Calculated properties

r2SCAN run on underdense amorphous InGaZnO4 of density 5.53 g/cm³, O atom (bonded to 2 Ga and 1 Zn; 2.88 Å from the defect) at an O vacancy holding one H (charge +1; as H on metal; the missing O was bonded to 1 In, 1 Ga and 1 Zn; nearest metals Ga at 1.7 Å, Zn at 2.0 Å, In at 2.3 Å, Ga at 2.8 Å and Ga at 3.3 Å) (remark: such values missed their lab check; a learned potential made the glass; includes a lasting rearrangement of the glass) finished: ¹⁷O NMR quadrupolar coupling parameter C_Q = 5.92 MHz, electric field gradient asymmetry parameter = 0.28